Calculated properties

Calculations on a N dopant on an O site (NO) in SrLa2AlO (#10) (on 1 of 6 sublattice sites) with DFT-HSE06 yield an energy of substitution of 2.73 eV.